First-principles data

A Rh-for-Hf substitution in monoclinic HfO<sub>2</sub> (charge 0, spin 1/2, about C1 symmetry, nucleus: O with 1 Rh at 1.91 Å and 2 Hf at 2.09 to 2.16 Å, 1.91 Å from the atom with the most spin) was studied in r2SCAN on HSE06 geometries, where its e²qQ/h for ¹⁷O equals -5.61 MHz and its N↑ − N↓ in the atom's Voronoi cell equals 0.108 electrons. A pair made of a Zr-for-Al substitution and a N-for-O substitution in α-Al<sub>2</sub>O<sub>3</sub> (R-3c) (charge +1, spin 1/2, about C1 symmetry, nucleus: O with 4 Al at 1.87 to 2.00 Å, 2.73 Å from the atom with the most spin) was studied in r2SCAN on HSE06 geometries, where its e²qQ/h for ¹⁷O equals 2.14 MHz and its N↑ − N↓ in the atom's Voronoi cell equals 0.021 electrons. Si on Zr's site next to Si on Zr's site in monoclinic ZrO2 (P21/c) (charge +1, spin 1/2, about C1 symmetry, nucleus: O with 2 Si at 1.66 to 1.88 Å and 1 Zr at 2.37 Å, 4.26 Å from the atom with the most spin) was studied in r2SCAN on HSE06 geometries (remark: the sign means little, as η is near 1), where its e²qQ/h for ¹⁷O equals -4.03 MHz. Within r2SCAN on HSE06 geometries, a pair made of a Ta-for-Hf substitution and a Sc-for-Hf substitution in HfZrO<sub>4</sub> (Pc) (polar orthorhombic phase, Hf and Zr in alternate (001) planes, charge -1, spin 1/2, about C1 symmetry, nucleus: O with 1 Ta at 2.05 Å, 1 Zr at 2.13 Å and 1 Hf at 2.15 Å, 2.05 Å from the atom with the most spin) is found to have an e²qQ/h for ¹⁷O of 2.42 MHz and a N↑ − N↓ in the atom's Voronoi cell of 0.037 electrons. Within r2SCAN on HSE06 geometries, a pair made of the O vacancy and a Ge-for-Y substitution in cubic Y<sub>2</sub>O<sub>3</sub> (charge -2, spin 1/2, on the Y site with 6 O at a mean 2.28 Å, about C1 symmetry, nucleus: O with 3 Y at 2.15 to 2.23 Å, 3.29 Å from the atom with the most spin) is found to have an e²qQ/h for ¹⁷O of -0.83 MHz and a N↑ − N↓ in the atom's Voronoi cell of 0.039 electrons.